1. 4H-SiC, nearest-neighbor F<sub>C</sub>–Sc<sub>Si</sub> pair: DFT-r2SCAN lowest energy found relative to the nearest pair (charge +2, 3.61 Å apart) 1.53 eV
2. beta-Ga2O3 in C2/m, Ca on Ga's site next to Cl on O's site: DFT-r2SCAN lowest energy found relative to the nearest pair (charge 0, 3.53 Å apart) 0.03 eV, lowest energy found relative to the nearest pair (charge 0, 3.65 Å apart) 0.03 eV, lowest energy found relative to the nearest pair (charge 0, 4.4 Å apart) 0.35 eV
3. monoclinic HfO2 in P21/c, Ba on Hf's site next to N on O's site: DFT-r2SCAN lowest energy found relative to the nearest pair (charge -3, 4.6 Å apart) -0.43 eV, lowest energy found relative to the nearest pair (charge -3, 4.92 Å apart) -0.56 eV
4. GaAs, nearest-neighbor O<sub>As</sub>–Te<sub>As</sub> pair: DFT-r2SCAN lowest energy found relative to the nearest pair (charge +2, 5.67 Å apart) -0.01 eV